DFT results

DFT (r2SCAN) predicts that a (100)-oriented slab of Sc₆CN₂ (about 14 Å thick (on the ordered crystal's own axes), with Ga for the outermost Sc) has a work function Φ of 4.30 eV.
DFT (PBEsol) predicts that a (110)-oriented slab of MgYAuCu (about 7 Å thick, with Pd for the outermost Au) (remark: doubtful) has a work function Φ of 3.39 eV.
DFT (r2SCAN) gives a (100) slab of Sr₂InAs₂ (space group Cmc2₁) (6.5 Å film) a work function Φ of 3.22 eV.
hybrid DFT (HSE06) gives the (100) surface of Ni4Cu3 (space group I4/mmm) (3.7 Å film) a work function Φ of 4.16 eV.